Compound & Symmetry & Case & Functional & Remark & Formation energy [eV] \\
\hline
trigonal PdNiCuIn$_2$ & P3m1 & neutral Pd self-interstitial (Pd$_{\mathrm{i}}$), 30-atom supercell, elemental reference states & MS0 & doubtful: it includes the strain energy of another functional's geometry & -1.66 \\
tetragonal Ba$_2$PdZn$_3$Ga$_4$ & P-4m2 & neutral Zn vacancy (V$_{\mathrm{Zn}}$) (4-fold site), 30-atom supercell, elemental reference states & DFT (r2SCAN) & - & 0.94 \\